Al₂Ga₄P₃As₃ (space group P3m1, trigonal), [11-20] axis strained uniaxially by -0.5% by PET-OMat-S+D3(BJ) (machine-learned potential) -> total energy per atom referenced to zero strain 0.212 meV atom⁻¹, uniaxial stress σ (positive in tension) -0.609 GPa
ordered LiTa₀.₅Nb₀.₅O₃ (space group Pmm2, orthorhombic), under +3.6% shear between [010] and [001] by CHGNet 0.3.0 (machine-learned potential) -> total energy per atom referenced to zero strain 1.378 meV atom⁻¹, shear stress σs 0.988 GPa
SiGe (space group Cm), +1.5% uniaxial strain along [100] by PET-OMat-S (machine-learned potential) -> total energy per atom referenced to zero strain 1.977 meV atom⁻¹, uniaxial stress σ (positive in tension) 1.920 GPa
Ag₃AsSe₃ (space group R3c, rhombohedral), +1.5% (0001) biaxial strain by PET-OMAD-S (machine-learned potential) -> total energy per atom referenced to zero strain 1.693 meV atom⁻¹, avg. in-plane stress (+ = tension) 0.868 GPa